Calculated properties

Within r2SCAN + a Boltzmann size-effect model, C15 ZrMo2 (monocrystalline with (110) top facet, current flow in the plane of that facet and normal to [1-10], zero surface specularity) (remark: not checked against measurements; its bulk resistivity comes from a calculation that missed its lab check) is found to have a 295 K resistivity of a square nanowire, 5 nm × 5 nm cross-section of 39.0 uOhm cm, a 295 K resistivity of a square nanowire, 10 nm × 10 nm cross-section of 25.8 uOhm cm and a 295 K resistivity of a square nanowire, 20 nm × 20 nm cross-section of 19.1 uOhm cm.
polar orthorhombic (Pca21) ZrO2 with Ge on 6.25% of the cation sites ((001) film at -3% biaxial strain, one quasi-random Zr30Ge2O64 cell, uniform polarization reversal through the tetragonal structure) was studied in PBEsol (remark: the same calculation in r2SCAN+rVV10 missed its lab check; real films switch at far lower fields), where its homogeneous-switching coercive field from the path's steepest slope, forward equals 9.0 MV/cm and its intrinsic coercive field from the maximum slope of the switching path, backward equals 8.9 MV/cm.
Within B3LYP-D4/C-PCM, GeO2 etching in water (cluster Ge(OH)3-OGe(OH)3, Ge-O bond broken by 2 HF) (1 M pre-complexed etchant, +3 explicit H2O, associative route) (remark: this method missed its lab check) is found to have an increase in Gibbs energy at 25 °C across the pair of points setting the barrier in ωB97M-V of 26.7 kJ/mol.
bare α-quartz SiO2(0001), closed by siloxane bridges was studied in HSE06 ΔSCF on r2SCAN+rVV10 geometries (remark: its lab check passed, but had no case like this), where its interior Si 2p3/2 XPS peak position (ca. 4 Å deep) on a vacuum-referenced binding-energy scale calibrated with one measured line equals 109.04 eV and its interior O 1s XPS peak position (ca. 4 Å deep) on a vacuum-referenced binding-energy scale calibrated with one measured line equals 538.30 eV.
Within ωB97X-D3(BJ), gaseous TiEt⁻ (triplet, anion of: ethyltitanium) is found to have a zero point energy (ZPE) of 1.679 eV, a smallest harmonic wavenumber of 132 cm-1 and a maximum harmonic wavenumber ν̃_max of 3068 cm-1.
Within PBE0-D3(BJ)//ωB97X-D3(BJ), the gas-phase ion-pair formation e⁻ + SnMeI3 → SnI3⁻ + CH3⁺ + e⁻ (remark: not checked against measurements) is found to have a thermodynamic threshold energy at 0 K of 8.71 eV.
an intermediate of the gas-phase ligand exchange Ir(acac)(cod) + AlH3 → IrH(cod) + AlH2(acac) (singlet, with both the old and the new bonds; acac: acetylacetonate, cod: 1,5-cyclooctadiene) was studied in PBE0-D3(BJ)//ωB97X-D3(BJ) (remark: not checked against measurements), where its enthalpy minus the summed enthalpies of the isolated reactants, all at 298 K equals -174.4 kJ/mol.
the gas-phase reaction [Mg(CF3)2]2 → 2 Mg(CF3)2 was studied in a collision-limit estimate on r2SCAN-D4//PBE0-D3(BJ) (remark: not checked against measurements; a species has a lower, rearranged form), where its log10 of an upper bound on the high-pressure rate constant in s⁻¹ at 200 °C equals -3.4, its log10 of an upper bound on the high-pressure rate constant in s⁻¹ at 300 °C equals 0.5 and its log10 of an upper bound on the high-pressure rate constant in s⁻¹ at 400 °C equals 3.1.
Within RPBE on r2SCAN+rVV10 geometries, single In atom on suspended graphene with one C vacancy and N substituted at all 3 rim sites (remark: not checked against measurements) is found to have an activation energy for penetration of the sheet from the site where it lands of 5.22 eV.
Within r2SCAN+rVV10, a 5-atom iridium cluster on the bare (110) surface of rutile TiO2 (most stable configuration found, no reaction with the surface) (remark: this method missed its lab check; depends on the slab's thickness) is found to have an Eb = [n E_adatom/slab − E_cluster/slab − (n − 1) E_slab]/n of 2.32 eV, a dissociation energy for loss of one atom as an isolated adatom of 2.92 eV, an E/atom above the bulk metal of 2.59 eV, an average binding energy per atom of the supported cluster, free-atom reference (positive = bound) of 4.99 eV and an energy to split into supported clusters of 3 and 2 atoms of 3.62 eV.
N_i diffusion in OsAl in Pm-3m was studied in r2SCAN + harmonic transition-state theory (remark: not checked against measurements), where its log₁₀ D (D in m²/s) at 100 °C equals -31.8, its log₁₀ D (D in m²/s) at 400 °C equals -20.3, its log₁₀ D (D in m²/s) at 800 °C equals -14.9, its effective activation energy of diffusivity, −kB d(ln D)/d(1/T), at 400 °C equals 1.92 eV and its log10 of the diffusion pre-exponential factor D0 (m²/s) at 400 °C equals -5.9.
An O atom (bonded to 1 Ti at 1.82 Å and 1 Hf at 1.95 Å with an angle of 119°; 1.9 Å into the monoclinic HfO2(010) from the electrode's outer plane) in a stack of stack of HfO2 (monoclinic, (010) orientation) between TiN(001) electrodes with its oxygen content raised by 3.7 atoms/nm² was studied in r2SCAN ΔSCF (remark: atoms' shifts narrowly missed their lab check; one small model of the interface; the oxide's binding energies are probably too high), where its O 1s BE (vs. EF, calibrated to one measured line) equals 529.97 eV.
dissociative electron attachment to gas-phase C2H5Cl yielding H⁻ and CH3CHCl (parent molecule: chloroethane) was studied in ωB97M-V//ωB97X-D3(BJ) (remark: not checked against measurements), where its thermodynamic threshold energy at 0 K equals 3.34 eV.
Y5Pd2In4 in Pbam (r2SCAN structure, axes c < a < b) was studied in LAK + Boltzmann transport with a constant relaxation time (remark: the same calculation in r2SCAN missed its lab check on Hall coefficients for a constant mean free path; a component's sign depends on the scattering that is assumed; so anisotropic that a polycrystal's value can lie far from the mean), where its ordinary RH (B ∥ a, B → 0, 295 K) equals -3.79 ×10⁻¹⁰ m³/C, its ordinary low-field Hall coefficient RH for B ∥ b at 295 K (negative for electrons) equals 2.29 ×10⁻¹⁰ m³/C, its initial slope dρ_H/dB of the ordinary Hall resistivity at 295 K for B ∥ c (negative if electron-like) equals 0.832 ×10⁻¹⁰ m³/C and its orientationally averaged weak-field ordinary Hall coefficient at 295 K equals -0.220 ×10⁻¹⁰ m³/C.
Within HSE06, O interstitial in an Pt(111)/amorphous SiO2/Pt(111) stack (depth in electrode 3.9 Å (from interface 1), sheet density 9.9×10¹³ cm⁻²) (remark: one site in one model; run without spin) is found to have a net Bader charge of the O atom of -0.82 e.
the reaction between surface-bound ZnCl and H that leaves Zn and HCl adsorbed on the (0001) plane of ruthenium was studied in r2SCAN+rVV10//rev-vdW-DF2 (remark: this method puts whole depositions too far uphill), where its energy of reaction with all species adsorbed separately equals 1.58 eV.